DFT results

crystal	symmetry	system	theory	remark	result
the gas-phase reaction Al(NEtMe)3 → Al(NHMe)(NEtMe)2 + C2H4	-	-	ωB97M(2)//PBE0-D3(BJ)	not checked against measurements	enthalpy of reaction at 298 K 78.3 kJ mol⁻¹
gaseous Rh(C5Me5)(C2H4)	-	name: (ethylene)(pentamethylcyclopentadienyl)rhodium	ωB97X-D3(BJ)	-	zero-point energy E_ZP 7.554 eV
the reaction SiCl2SiCl3* → SiCl3* + SiCl2* on Si-terminated ZrSi2(021) (axes c < a < b)	-	-	harmonic transition-state theory on optB88-vdW//rev-vdW-DF2	the same calculation in rev-vdW-DF2 missed its lab check on barriers	lg(k_fwd/s⁻¹) at 200 °C 4.3; lg(k_fwd/s⁻¹) at 300 °C 5.8; lg(k_fwd/s⁻¹) at 400 °C 6.8; log10 k_b (s⁻¹ per site, unit coverages) at 300 °C -0.7
GaInO₄Zn	R3m	silicon incorporated on the zinc sublattice (SiZn)	HSE06 hybrid DFT	-	closest silicon–oxygen distance, charge state +2 1.66 Å; silicon displacement from the lattice site in the +2 charge state 0.07 Å